DFT results

diamond cubic Si, pair made of Zn on a lattice site and Sb on a lattice site, lowest formation energy configuration for each q / HSE06 hybrid DFT / minimum principal component of the elastic dipole tensor for q = 0 (positive = expansive) 3.9 eV / intermediate eigenvalue of the elastic dipole tensor in charge state 0 (positive for lattice expansion) 10.2 eV / highest principal component of the elastic dipole tensor, P_max (charge state 0, positive for expansion of the host) 11.3 eV
Ni_4 cluster on the clean wurtzite ZnO(10-10) surface, energetically preferred flat adsorption geometry / r2SCAN+rVV10 (remark: the program warned about an electronic state; the flat form isn't level) / shortest Ni-Ni distance in the cluster 2.26 Å / nearest-neighbor distance to a surface O atom 1.87 Å / overall charge state of the cluster from Bader charge analysis 0.78 e / Hirshfeld-partitioned net spin moment on the supported cluster 1.3 μB / adhesion energy relative to the free cluster frozen in its supported geometry (positive = bound) 6.50 eV
the gas-phase ligand exchange MoO2Cl2 + SiF4 → MoO2ClF + SiClF3 / transition-state theory with Eckart tunneling on ωB97M-V//ωB97X-D3(BJ) (remark: not checked against measurements) / decadic logarithm of the fraction of reactive collisions in the infinite-pressure limit at 100 °C -19.2 / decadic logarithm of the fraction of reactive collisions in the infinite-pressure limit at 200 °C -16.2 / decadic logarithm of the fraction of reactive collisions in the infinite-pressure limit at 300 °C -14.3 / decadic logarithm of the fraction of reactive collisions in the infinite-pressure limit at 400 °C -12.9
amorphous In-Ga-Zn-O (In:Ga:Zn = 2:1:3), O atom (bonded to 3 In and 1 Zn; 3.46 Å from the defect) at interstitial H (charge -1; as a hydroxyl; nearest metals Zn at 2.5 Å, Zn at 2.6 Å, In at 2.8 Å, Ga at 3.0 Å and In at 3.2 Å) / LAK on r2SCAN geometries (remark: such values missed their lab check; a learned potential made the glass; it may ionize in a larger cell; metals trap two of the electrons, and in HSE06 such forms are almost never as stable as charge +1; includes a lasting rearrangement of the glass) / C_Q(¹⁷O) 2.18 MHz
1L AgSbP2Se6 (CuInP2S6 prototype), relaxed from a polar start, dipole down / HSE06 on r2SCAN+rVV10 geometries (remark: not checked against measurements; it has no polar well) / E_VBM − E_vac(top) at 0.50 of the way from Γ to M -5.888 eV / CBM energy at the K point referenced to the top-surface vacuum level -3.834 eV
wurtzite GaN with Be on 8.33% of the cation sites and Sn on 8.33% of the cation sites, stress-free, one quasi-random Ga40Be4Sn4N48 cell, uniform polarization reversal through the layered hexagonal structure / r2SCAN+rVV10 / V/N_cation at the transition state 22.43 Å^3 / axial ratio c/a of the saddle-point configuration 1.462 / calculated energy gap (at the transition state) 1.50 eV
bare monoclinic HfO2(-111), one impact of a neutral 5 eV Cl atom, incident along the normal, on a line that passes 0.80 Å from O 1.2 Å below the top and 1.59 Å from Hf 1.2 Å below the top, slab at 0 K, depths below the host's highest atom, negative above it / r2SCAN molecular dynamics (remark: the total energy wasn't well conserved; one trajectory, not a mean) / PE gain (t = 83.7 fs) 1.84 eV / PE gain (t = 104.7 fs) 1.84 eV / PE gain (t = 146.4 fs) 1.26 eV / PE gain (t = 211.6 fs) 1.37 eV / PE gain (t = 322.6 fs) 1.92 eV / PE gain (t = 406.6 fs) 1.34 eV
2×1-reconstructed clean Si(001) surface at +3.0% biaxial in-plane strain, neutral N atom on Si's site, 2.51 nm² simulation cell / HSE06-D3(BJ)//r2SCAN+rVV10 (remark: r2SCAN+rVV10 missed its lab check; a bare dimer is flat rather than buckled in some state; includes a rearrangement of the surface; its electronic state is in doubt; on this stretched face a flat dimer may be lower; the dopant has lost some of that site's bonds) / segregation energy from layer 9 to layer 2, negative if favorable -1.24 eV
gas-phase protolysis of the iridium precursor Ir(acac)(cod) by H2O2 to give Ir(OOH)(cod) + Hacac (enol), Hacac: acetylacetone (enol), acac: acetylacetonate, cod: 1,5-cyclooctadiene / ωB97X-D3(BJ) / length of the first reactant's iridium–oxygen bond undergoing reaction 2.06 Å / MBO of the reacting Ir–O bond in reactant 1 0.87 / Hirshfeld charge of Ir in the first reactant 0.20 e / d(H–O) of the reacting bond in the second reactant 0.97 Å / Mayer bond order of the reacting H-O bond in the second reactant 0.98
amorphous SiO2 with 4.1 F per nm², etch step (*O)SiF3 + F(g) → *O• + SiF4(g) (F• breaking the last Si-O back bond, from the Si side; once the site has reacted with 2 HF), at a site where one Si atom starts bonded to F at 1.56, F at 1.57, F at 1.57, O at 1.60 Å, 1.45 nm² cell / HSE06-D3(BJ)//r2SCAN+rVV10 (remark: not checked against measurements; one patch of a glass that a learned potential made; one site of one small amorphous model; the surface is metastable, as it has a lower form) / pre-reaction adsorption energy, negative for a bound state -0.03 eV / net reaction energy including product desorption, relative to the separated reactants -0.35 eV / reaction energy with products still adsorbed, relative to the separated reactants -0.78 eV / energy change on desorption of the gaseous product 0.43 eV
Si2N2O in Cmc21, Cr-on-Si substitution, q = +1, S = 1/2, approximately C1 symmetry / HSE06 hybrid DFT / combined contribution of all chromium atoms to the net spin magnetisation 1.12 electrons / combined contribution of all nitrogen atoms to the net spin magnetisation -0.17 electrons / combined contribution of all oxygen atoms to the net spin magnetisation 0.01 electrons / combined contribution of all silicon atoms to the net spin magnetisation 0.04 electrons
MoOCl4(a) → MoCl4(a) + O(a) on Si-terminated Mo3Si(110) predosed to a coverage of 17.7 Mo atoms/nm², periodic surface cell of 1.35 square nanometres / harmonic transition-state theory on r2SCAN+rVV10//rev-vdW-DF2 (remark: the same calculation in rev-vdW-DF2 missed its lab check on clean surfaces' barriers; the saddle has no imaginary mode on a rigid slab; may be too fast, as any rise to the separated fragments isn't counted; a reactant or product has no intact minimum) / base-10 logarithm of the reactive sticking coefficient at 300 °C 0.0
4-layer GaS with AbbA CaaC AbbA BaaB stacking, stacking order: bottom → top, anions: uppercase / DFT-LDA (remark: not checked against measurements) / vdW gap d_vdW between layers 1 and 2 from the bottom (atomic plane to atomic plane) 3.010 Å / vdW gap d_vdW between layers 2 and 3 from the bottom (atomic plane to atomic plane) 3.007 Å / vdW gap d_vdW between layers 3 and 4 from the bottom (atomic plane to atomic plane) 3.058 Å
(110) facet of CuCl, reaction Cu* + Cl* + HCOOH(g) → Cu(HCOO)* + HCl(g) at a top Cu atom (originally bonded to 3 Cl), in-plane supercell area: 1.60 nm2 / rev-vdW-DF2//r2SCAN+rVV10 (remark: not checked against measurements; the whole slab distorted, so it may not be the real surface) / ligand-uptake reaction energy 0.72 eV
GaAs (space group F-43m) doped with Hf to 1.4×10²¹ cm⁻³ (6.25% substitution of Ga), periodic neutral impurities, r2SCAN lattice of the undoped host, spin-orbit coupling neglected / TASK on r2SCAN geometries (remark: not checked against measurements) / M_tot per dopant 1 μB / magnetisation projected onto the Hf atom 0.57 μB / moment carried by the atoms neighbouring hafnium -0.10 μB
clean AlN(0001) (2×2) Al-adatom surface, neutral P atom on N's site, computational cell spanning 1.00 nm^2 / HSE06-D3(BJ)//r2SCAN+rVV10 (remark: r2SCAN+rVV10 missed its lab check; includes a rearrangement of the surface) / segregation energy from the sixth atomic layer to the fourth atomic layer (negative if favourable) -0.62 eV